ZrCuGaAl intermetallic (Pmmm) by MS1 (remark: doubtful: it includes the strain energy of another functional's geometry) => formation energy from the elements -0.5 eV/atom
KHI2 (C2/c) by rVV10 => bulk elastic modulus 11 GPa
TiCu2Ir intermetallic (Fm-3m) by r²SCAN-L => formation energy from the elements -0.2 eV/atom
KBrCl2 (R-3m), +4.5% shear strain between [1-100] and [0001] by r²SCAN => total energy per atom referenced to zero strain -0.086 meV/atom, shear stress τ -0.017 GPa
YAg2Al intermetallic (Fm-3m) by r²SCAN => mean atomic volume 20 A^3/atom
chromium tin oxide (CrSnO4) (P213) by r²SCAN => formation energy from the elements -1.7 eV/atom
yttrium silver gold telluride (Y2AgAuTe) (P-6m2) by MACE-MPA-0 (machine-learned potential) => mean atomic volume 27 A^3/atom
cesium silver iodide (Cs3Ag2I) (P4/mmm) by LDA (remark: doubtful: it relaxed to a cell whose proportions differ from the given one's by over 8%; without LO-TO splitting) => highest Γ-point phonon frequency 85 cm^-1
Al2Se5 (C2/m), -1% uniaxial strain along [010] by HSE06+D3(BJ) (remark: without LO-TO splitting) => highest Γ-point phonon frequency 472 cm^-1
fluorite-type CoSi2 (Fm-3m) by PBEsol+DMFT => largest screened d-shell local moment in the paramagnetic phase 0.000 Bohr magnetons, maximum instantaneous local moment of a d shell 1.273 Bohr magnetons, quasiparticle mass enhancement 1.106
potassium metagallate (KGaO2) (P63/mmc), on the lattice of KScO2 by LDA (VWN) => theoretical energy band gap 2.2 eV
ScMn5 (F-43m) by r²SCAN-L (remark: not the ground state) => net magnetic moment μ 2.9 Bohr magnetons per atom